Simulation summary

Ga₂Y₄O in #11 / r²SCAN (remark: metallic, and in good metals electrons carry most of the heat) / bulk-to-shear modulus ratio 2.02 / longitudinal speed of sound 4.56 km/s / transverse sound velocity 2.49 km/s / Debye-averaged speed of sound 2.78 km/s / characteristic Debye temperature Θ 285 K / amorphous limit of the lattice thermal conductivity 0.63 W/m-K
Cr2GeVS6 in R3 / r²SCAN / bulk-to-shear modulus ratio 1.70 / longitudinal speed of sound 6.53 km/s / transverse sound velocity 3.75 km/s / Debye-averaged speed of sound 4.16 km/s / characteristic Debye temperature Θ 478 K / amorphous limit of the lattice thermal conductivity 1.2 W/m-K
Pd₈Sc in #139 / r²SCAN (remark: metallic, and in good metals electrons carry most of the heat) / bulk-to-shear modulus ratio 3.19 / longitudinal speed of sound 4.76 km/s / transverse sound velocity 2.24 km/s / Debye-averaged speed of sound 2.52 km/s / characteristic Debye temperature Θ 302 K / amorphous limit of the lattice thermal conductivity 0.83 W/m-K
BiBa₄I₅ in #71 / r2SCAN+rVV10 / bulk-to-shear modulus ratio 1.95 / longitudinal speed of sound 2.60 km/s / transverse sound velocity 1.44 km/s / Debye-averaged speed of sound 1.60 km/s / characteristic Debye temperature Θ 131 K / amorphous limit of the lattice thermal conductivity 0.23 W/m-K
dichromium carbide in #164 / r²SCAN (remark: metallic, and in good metals electrons carry most of the heat) / bulk-to-shear modulus ratio 1.11 / longitudinal speed of sound 7.15 km/s / transverse sound velocity 4.57 km/s / Debye-averaged speed of sound 5.02 km/s / characteristic Debye temperature Θ 692 K / amorphous limit of the lattice thermal conductivity 1.9 W/m-K
Ni₈GeAs₂ in #12 / r²SCAN (remark: metallic, and in good metals electrons carry most of the heat) / bulk-to-shear modulus ratio 4.36 / longitudinal speed of sound 5.16 km/s / transverse sound velocity 2.16 km/s / Debye-averaged speed of sound 2.45 km/s / characteristic Debye temperature Θ 322 K / amorphous limit of the lattice thermal conductivity 1.0 W/m-K
Eu3GaO6 in Cmc21 / r²SCAN / bulk-to-shear modulus ratio 2.29 / longitudinal speed of sound 5.37 km/s / transverse sound velocity 2.82 km/s / Debye-averaged speed of sound 3.15 km/s / characteristic Debye temperature Θ 389 K / amorphous limit of the lattice thermal conductivity 1.0 W/m-K
In₄Pt₂LaCa in #38 / r²SCAN (remark: metallic, and in good metals electrons carry most of the heat) / bulk-to-shear modulus ratio 2.51 / longitudinal speed of sound 3.67 km/s / transverse sound velocity 1.87 km/s / Debye-averaged speed of sound 2.10 km/s / characteristic Debye temperature Θ 219 K / amorphous limit of the lattice thermal conductivity 0.51 W/m-K
In₃BiSe₆ in #11 / r2SCAN+rVV10 / bulk-to-shear modulus ratio 1.91 / longitudinal speed of sound 2.94 km/s / transverse sound velocity 1.64 km/s / Debye-averaged speed of sound 1.82 km/s / characteristic Debye temperature Θ 181 K / amorphous limit of the lattice thermal conductivity 0.39 W/m-K
Zn₂Rh₃Fe in #123 / r²SCAN (remark: metallic, and in good metals electrons carry most of the heat) / bulk-to-shear modulus ratio 2.20 / longitudinal speed of sound 5.63 km/s / transverse sound velocity 2.99 km/s / Debye-averaged speed of sound 3.34 km/s / characteristic Debye temperature Θ 420 K / amorphous limit of the lattice thermal conductivity 1.1 W/m-K
CuRh₅Fe₄ in #123 / r²SCAN (remark: metallic, and in good metals electrons carry most of the heat) / bulk-to-shear modulus ratio 2.18 / longitudinal speed of sound 5.86 km/s / transverse sound velocity 3.13 km/s / Debye-averaged speed of sound 3.49 km/s / characteristic Debye temperature Θ 439 K / amorphous limit of the lattice thermal conductivity 1.2 W/m-K
AuVZr₂N in #123 / r²SCAN (remark: metallic, and in good metals electrons carry most of the heat) / bulk-to-shear modulus ratio 1.80 / longitudinal speed of sound 5.75 km/s / transverse sound velocity 3.25 km/s / Debye-averaged speed of sound 3.61 km/s / characteristic Debye temperature Θ 426 K / amorphous limit of the lattice thermal conductivity 1.1 W/m-K